{"formula": "inward diffusion of O at the TiN(100) surface", "case": "the most weakly bound atom of an adsorbed layer of 5.6 O atoms/nm² (4 per cell), with the others left on the surface, from its most stable site on the surface to that up to 2.15 Å deep", "xc": "r2SCAN+rVV10 + harmonic transition-state theory on rescaled rev-vdW-DF2 geometries and vibrations", "remark": "not checked against measurements; metastable, as a structure with a displaced host atom lies lower; a lower route may have been missed", "decadic logarithm of the 200 °C rate coefficient in s⁻¹": -19.8, "decadic logarithm of the 300 °C rate coefficient in s⁻¹": -14.2, "decadic logarithm of the 400 °C rate coefficient in s⁻¹": -10.3}
{"formula": "outdiffusion of hydrogen at the ScSi(010) surface with Sc termination", "case": "axes c < a < b, the most weakly bound atom of an adsorbed layer of 10.3 H atoms/nm² (6 per cell), with the others left on the surface, from its most stable site 2.15 to 4.3 Å deep to that up to 2.15 Å deep, no tunneling", "xc": "r2SCAN+rVV10 + harmonic transition-state theory on rescaled rev-vdW-DF2 geometries and vibrations", "remark": "not checked against measurements", "decadic logarithm of the 200 °C rate coefficient in s⁻¹": 3.1, "decadic logarithm of the 300 °C rate coefficient in s⁻¹": 4.8, "decadic logarithm of the 400 °C rate coefficient in s⁻¹": 6.1}
{"formula": "inward diffusion of O at the Pt(111) surface", "case": "the most weakly bound atom of an adsorbed layer of 4.2 O atoms/nm² (2 per cell), with the others left on the surface, from its most stable site on the surface to that up to 2.15 Å deep", "xc": "r2SCAN+rVV10 + harmonic transition-state theory on rescaled rev-vdW-DF2 geometries and vibrations", "remark": "not checked against measurements", "decadic logarithm of the 200 °C rate coefficient in s⁻¹": -3.8, "decadic logarithm of the 300 °C rate coefficient in s⁻¹": -0.9, "decadic logarithm of the 400 °C rate coefficient in s⁻¹": 1.1}
{"formula": "inward diffusion of F at the Ru/Si-terminated CsCl-type RuSi(110) surface", "case": "the most weakly bound atom of an adsorbed layer of 9.6 F atoms/nm² (7 per cell), with the others left on the surface, from its most stable site on the surface to that up to 2.15 Å deep", "xc": "RPBE + harmonic transition-state theory on rescaled rev-vdW-DF2 geometries and vibrations", "remark": "not checked against measurements; metastable, as a structure with another adatom moved lies lower; the saddle leads to a state with a displaced host atom", "decadic logarithm of the 200 °C rate coefficient in s⁻¹": -28.3, "decadic logarithm of the 300 °C rate coefficient in s⁻¹": -21.1, "decadic logarithm of the 400 °C rate coefficient in s⁻¹": -16.1}
{"formula": "surfaceward diffusion of C at RhSi(011) with the MnP structure (Si termination)", "case": "axes b < a < c, 1.3 C atoms/nm², from its most stable site up to 2.15 Å deep to that on the surface", "xc": "RPBE + harmonic transition-state theory on rescaled rev-vdW-DF2 geometries and vibrations", "remark": "not checked against measurements; a lower route may have been missed", "decadic logarithm of the 200 °C rate coefficient in s⁻¹": 7.4, "decadic logarithm of the 300 °C rate coefficient in s⁻¹": 8.4, "decadic logarithm of the 400 °C rate coefficient in s⁻¹": 9.2}
{"formula": "inward diffusion of C at the Ti(0001) surface", "case": "1.9 C atoms/nm², from its most stable site on the surface to that up to 2.15 Å deep", "xc": "rev-vdW-DF2 + harmonic transition-state theory", "remark": "this method missed its lab check; magnetic, but relaxed without spin", "decadic logarithm of the 200 °C rate coefficient in s⁻¹": 11.5, "decadic logarithm of the 300 °C rate coefficient in s⁻¹": 11.8, "decadic logarithm of the 400 °C rate coefficient in s⁻¹": 12.0}
{"formula": "amorphous GeO₂ network", "case": "reaction Ge-O + HCl → Ge-Cl + H-O of one molecule with one Ge-O bond, at one 1.74 Å bond picked for a low product, with the attacked Ge bonded to 4 O, and the leaving O to 2 Ge at an angle of 136° to the bond", "xc": "transition-state theory on r2SCAN+rVV10", "remark": "not checked against measurements; a learned potential made the glass; may be several orders of magnitude too high; the attacked bond doesn't fully break; no tunnelling or back reaction", "common logarithm of the rate constant in s⁻¹ at T = 25 °C, given a molecule neighboring the bond": 1.3, "log₁₀ of the pseudo-first-order rate constant per bond in s⁻¹, in equilibrium with gas at 1 bar and 25 °C": 1.3}
{"formula": "outward diffusion of N at the Ru(10-11) surface", "case": "the most weakly bound atom of an adsorbed layer of 4.5 N atoms/nm² (3 per cell), with the others left on the surface, from its most stable site up to 2.15 Å deep to that on the surface", "xc": "rev-vdW-DF2 + harmonic transition-state theory", "remark": "not checked against measurements; almost no barrier, so only a formal rate", "decadic logarithm of the 200 °C rate coefficient in s⁻¹": 12.7, "decadic logarithm of the 300 °C rate coefficient in s⁻¹": 12.8, "decadic logarithm of the 400 °C rate coefficient in s⁻¹": 12.8}
{"formula": "amorphous WO₃ network", "case": "reaction W-O + H2O → W-OH + H-O of one molecule with one W-O bond, at one 1.94 Å bond picked as typical, with the attacked W bonded to 6 O, and the leaving O to 2 W at an angle of 121° to the bond", "xc": "transition-state theory on r2SCAN+rVV10", "remark": "not checked against measurements; a learned potential made the glass; other bonds change too; its cells are open ones, with large voids; may be several orders of magnitude too high; the search is unsure in glasses with a metal; the highest of 2 saddles; includes the molecule's move from another atom, where it may react more easily; rough, as the saddle's unstable mode wasn't resolved; a higher saddle may lie on the way; no tunnelling or back reaction", "common logarithm of the rate constant in s⁻¹ at T = 25 °C, given a molecule neighboring the bond": -13.0}
{"formula": "nitrogen in-diffusion at the stepped Rh(211) surface", "case": "the most weakly bound atom of an adsorbed layer of 5.6 N atoms/nm² (4 per cell), with the others left on the surface, from its most stable site on the surface to that up to 2.15 Å deep", "xc": "r2SCAN+rVV10 + harmonic transition-state theory on rescaled rev-vdW-DF2 geometries and vibrations", "remark": "not checked against measurements; the slab may have a lower magnetic state; metastable, as a structure with two adatoms bonded lies lower", "decadic logarithm of the 200 °C rate coefficient in s⁻¹": 1.3, "decadic logarithm of the 300 °C rate coefficient in s⁻¹": 3.3, "decadic logarithm of the 400 °C rate coefficient in s⁻¹": 4.6}
{"formula": "outward diffusion of Cl at the Al-terminated γ-TiAl(110) surface", "case": "indices of the four-atom cell, 1.5 Cl atoms/nm², from its most stable site up to 2.15 Å deep to that on the surface", "xc": "rev-vdW-DF2 + harmonic transition-state theory", "remark": "not checked against measurements; metastable, as a structure with a displaced host atom lies lower; the saddle leads to a state with a displaced host atom", "decadic logarithm of the 200 °C rate coefficient in s⁻¹": 11.3, "decadic logarithm of the 300 °C rate coefficient in s⁻¹": 11.6, "decadic logarithm of the 400 °C rate coefficient in s⁻¹": 11.8}
{"formula": "P migration (inward) at CoSi₂(111) (Si termination)", "case": "2.0 P atoms/nm², from its most stable site on the surface to that up to 2.58 Å deep", "xc": "rev-vdW-DF2 + harmonic transition-state theory", "remark": "not checked against measurements; the thin clean slab is slightly more stable with its upper planes slid; the saddle leads to a state with a displaced host atom", "decadic logarithm of the 200 °C rate coefficient in s⁻¹": -21.7, "decadic logarithm of the 300 °C rate coefficient in s⁻¹": -15.8, "decadic logarithm of the 400 °C rate coefficient in s⁻¹": -11.6}
{"formula": "inward diffusion of F at the Si-terminated IrSi(011) surface", "case": "axes b < a < c, the most weakly bound atom of an adsorbed layer of 5.1 F atoms/nm² (4 per cell), with the others left on the surface, from its most stable site on the surface to that up to 2.15 Å deep", "xc": "r2SCAN+rVV10 + harmonic transition-state theory on rescaled rev-vdW-DF2 geometries and vibrations", "remark": "not checked against measurements; a lower route may have been missed", "decadic logarithm of the 200 °C rate coefficient in s⁻¹": -48.2, "decadic logarithm of the 300 °C rate coefficient in s⁻¹": -37.7, "decadic logarithm of the 400 °C rate coefficient in s⁻¹": -30.3}
{"formula": "diffusion of N toward the bulk at the Si/Ti-terminated Ti₅Si₃(0001) surface", "case": "2.1 N atoms/nm², from its most stable site up to 2.15 Å deep to that 2.15 to 4.3 Å deep", "xc": "r2SCAN+rVV10 + harmonic transition-state theory on rescaled rev-vdW-DF2 geometries and vibrations", "remark": "not checked against measurements; the slab may have a lower magnetic state", "decadic logarithm of the 200 °C rate coefficient in s⁻¹": -25.2, "decadic logarithm of the 300 °C rate coefficient in s⁻¹": -18.5, "decadic logarithm of the 400 °C rate coefficient in s⁻¹": -13.8}
{"formula": "amorphous GeS2", "case": "reaction S-S + H2 → S-H + H-S of one molecule with one S-S bond, at one 2.06 Å bond picked for a low transition state, for a low product and as typical, with the attacked S bonded to 1 S and 1 Ge, and the leaving S to 1 S and 1 Ge at an angle of 101° to the bond", "xc": "transition-state theory on r2SCAN+rVV10", "remark": "not checked against measurements; a learned potential made the glass; other bonds change too; may be several orders of magnitude too high; no tunnelling or back reaction", "common logarithm of the rate constant in s⁻¹ at T = 25 °C, given a molecule neighboring the bond": -24.8, "log₁₀ of the pseudo-first-order rate constant per bond in s⁻¹, in equilibrium with gas at 1 bar and 25 °C": -28.0}
{"formula": "amorphous La2Si2O7", "case": "reaction La-O + H2 → La-H + H-O of one molecule with one La-O bond, at one 2.53 Å bond picked as typical, with the attacked La bonded to 8 O, and the leaving O to 4 La at angles of 93°, 103° and 111° to the bond", "xc": "transition-state theory on r2SCAN+rVV10", "remark": "not checked against measurements; a learned potential made the glass; other bonds change too; may be several orders of magnitude too high; the search is unsure in glasses with a metal; no tunnelling or back reaction", "common logarithm of the rate constant in s⁻¹ at T = 25 °C, given a molecule neighboring the bond": -13.8}
{"formula": "C diffusion toward the bulk at the W(100) surface", "case": "1.2 C atoms/nm², from its most stable site on the surface to that up to 2.15 Å deep", "xc": "r2SCAN+rVV10 + harmonic transition-state theory on rescaled rev-vdW-DF2 geometries and vibrations", "remark": "the same calculation in rev-vdW-DF2 missed its lab check", "decadic logarithm of the 200 °C rate coefficient in s⁻¹": -16.2, "decadic logarithm of the 300 °C rate coefficient in s⁻¹": -11.1, "decadic logarithm of the 400 °C rate coefficient in s⁻¹": -7.4}
{"formula": "amorphous LaAlO3", "case": "reaction La-O + H2 → La-H + H-O of one molecule with one La-O bond, at one 2.5 Å bond picked as typical, with the attacked La bonded to 8 O, and the leaving O to 1 Al and 3 La at angles of 92°, 98° and 104° to the bond", "xc": "transition-state theory on r2SCAN+rVV10", "remark": "not checked against measurements; a learned potential made the glass; other bonds change too; the search is unsure in glasses with a metal; includes the molecule's move from another atom, where it may react more easily; leaves out any barrier to the bond's final parting; no tunnelling or back reaction", "common logarithm of the rate constant in s⁻¹ at T = 400 °C, given a molecule neighboring the bond": 7.1, "common logarithm of the rate constant in s⁻¹ at T = 900 °C, given a molecule neighboring the bond": 9.5}
{"formula": "Cl migration (inward) at Al₃Ta(110) (Al termination)", "case": "1.4 Cl atoms/nm², from its most stable site on the surface to that 2.15 to 5 Å deep", "xc": "r2SCAN+rVV10 + harmonic transition-state theory on rescaled rev-vdW-DF2 geometries and vibrations", "remark": "not checked against measurements; rough, as the saddle is mainly a motion of other atoms; the saddle leads to a state with a displaced host atom", "decadic logarithm of the 200 °C rate coefficient in s⁻¹": -69.3, "decadic logarithm of the 300 °C rate coefficient in s⁻¹": -55.1, "decadic logarithm of the 400 °C rate coefficient in s⁻¹": -45.1}
{"formula": "outward diffusion of Cl at the Al-terminated θ-CuAl2(001) surface", "case": "1.4 Cl atoms/nm², from its most stable site 2.15 to 5 Å deep to that up to 2.15 Å deep", "xc": "RPBE + harmonic transition-state theory on rescaled rev-vdW-DF2 geometries and vibrations", "remark": "not checked against measurements; metastable, as a structure with a displaced host atom lies lower", "decadic logarithm of the 200 °C rate coefficient in s⁻¹": 6.1, "decadic logarithm of the 300 °C rate coefficient in s⁻¹": 7.2, "decadic logarithm of the 400 °C rate coefficient in s⁻¹": 8.0}
{"formula": "amorphous InGaZnO₄ network", "case": "reaction Zn-O + H2 → Zn-H + H-O of one molecule with one Zn-O bond, at one 2.05 Å bond picked for a low transition state, with the attacked Zn bonded to 4 O, and the leaving O to 2 Ga and 2 Zn at angles of 99°, 113° and 126° to the bond", "xc": "transition-state theory on r2SCAN+rVV10", "remark": "not checked against measurements; a learned potential made the glass; other bonds change too; the search is unsure in glasses with a metal; reducing the cations instead may be far more favourable; no tunnelling or back reaction", "common logarithm of the rate constant in s⁻¹ at T = 400 °C, given a molecule neighboring the bond": 5.4, "log₁₀ of the pseudo-first-order rate constant per bond in s⁻¹, in equilibrium with gas at 1 bar and 400 °C": 0.1, "common logarithm of the rate constant in s⁻¹ at T = 900 °C, given a molecule neighboring the bond": 8.1, "log₁₀ of the pseudo-first-order rate constant per bond in s⁻¹, in equilibrium with gas at 1 bar and 900 °C": 2.9}
{"formula": "O diffusion toward the bulk at the Ir(100) surface", "case": "1.7 O atoms/nm², from its most stable site on the surface to that up to 2.15 Å deep", "xc": "rev-vdW-DF2 + harmonic transition-state theory", "remark": "this method missed its lab check; the real surface reconstructs, unlike this one", "decadic logarithm of the 200 °C rate coefficient in s⁻¹": -23.8, "decadic logarithm of the 300 °C rate coefficient in s⁻¹": -17.4, "decadic logarithm of the 400 °C rate coefficient in s⁻¹": -13.0}
{"formula": "outward diffusion of F at the Mo(100) surface", "case": "the most weakly bound atom of an adsorbed layer of 10.1 F atoms/nm² (8 per cell), with the others left on the surface, from its most stable site up to 2.15 Å deep to that on the surface", "xc": "rev-vdW-DF2 + harmonic transition-state theory", "remark": "not checked against measurements; a lower route may have been missed; the saddle leads to a state with another adatom moved; almost no barrier, so only a formal rate", "decadic logarithm of the 200 °C rate coefficient in s⁻¹": 12.9, "decadic logarithm of the 300 °C rate coefficient in s⁻¹": 12.9, "decadic logarithm of the 400 °C rate coefficient in s⁻¹": 12.9}
{"formula": "outdiffusion of fluorine at the Mo₃Si(110) surface with Si termination", "case": "the most weakly bound atom of an adsorbed layer of 10.3 F atoms/nm² (7 per cell), with the others left on the surface, from its most stable site 2.15 to 4.3 Å deep to that up to 2.15 Å deep", "xc": "r2SCAN+rVV10 + harmonic transition-state theory on rescaled rev-vdW-DF2 geometries and vibrations", "remark": "not checked against measurements", "decadic logarithm of the 200 °C rate coefficient in s⁻¹": 10.1, "decadic logarithm of the 300 °C rate coefficient in s⁻¹": 10.6, "decadic logarithm of the 400 °C rate coefficient in s⁻¹": 10.9}